Simulation summary

At the r2SCAN level, an O atom (bonded to 1 In, 1 Ga and 1 Zn; 3.24 Å from the defect) at an O vacancy holding one H (charge -1; as H on metal; the missing O was bonded to 2 Ga and 1 Zn; nearest metals Ga at 1.9 Å, Zn at 2.5 Å, Ga at 2.9 Å, Ga at 3.1 Å and In at 3.6 Å) in amorphous-phase InGaZnO$_4$ (remark: such values missed their lab check; a learned potential made the glass; metals trap two of the electrons, and in HSE06 such forms are almost never as stable as charge +1; includes a lasting rearrangement of the glass) shows a quadrupole coupling C_Q of ¹⁷O of 6.13 MHz and a field-gradient asymmetry η of 0.23.